Q: What does r2SCAN give for NaCuF4 in C2/m?
A: The calculated energy band gap is 1.83 eV.

Task: estimate the HSE06 result for NaLiTe in P6_3mc.
Answer: calculated energy band gap 3.00 eV

Task: estimate the PBE result for SrPd2AuSb in P4/nmm.
Answer: calculated energy band gap 0.00 eV

Task: estimate the r²SCAN+rVV10 result for KCuCoSe2 in Cccm.
Answer: calculated energy band gap 0.51 eV

Q: What does HSEsol give for Rb2K2BeP2 in R-3m?
A: The calculated energy band gap is 1.62 eV.

Task: estimate the r2SCAN result for Ba2PdIrO6 in Fm-3m.
Answer: calculated energy band gap 0.79 eV

Task: estimate the HSE06 result for Zn2Ru5Se10S2 in Pca21.
Answer: calculated energy band gap 1.23 eV

Task: estimate the HSE06 result for fluorite-type tin(IV) oxide in Fm-3m.
Answer: calculated energy band gap 1.82 eV
In the lab, SnO2 (phase not stated) shows a band gap of 3.5 eV (before swift heavy ion irradiation).

Q: What does HSE06 give for CuHg2AsSe4 in Cm?
A: The calculated energy band gap is 1.47 eV.

Q: What does r²SCAN+U give for MgMn2TiO6 in R3?
A: The calculated energy band gap is 0.99 eV.

Task: estimate the r²SCAN+rVV10 result for BaSnSiS4 in P21.
Answer: calculated energy band gap 2.40 eV

Task: estimate the PBE result for Zr2B2H3 in R-3m.
Answer: calculated energy band gap 0.00 eV

Task: estimate the r2SCAN result for SmFe2Co3 in P6/mmm (remark: 4f levels left out).
Answer: calculated energy band gap 0.00 eV

Q: What does PBE give for CsAlCr2Se4 in F222?
A: The calculated energy band gap is 1.14 eV.

Q: What does r2SCAN give for Fe4NiP in P-3m1?
A: The calculated energy band gap is 0.00 eV.

Q: What does HSE06 give for CaWO4 in I41/a?
A: The calculated energy band gap is 5.83 eV.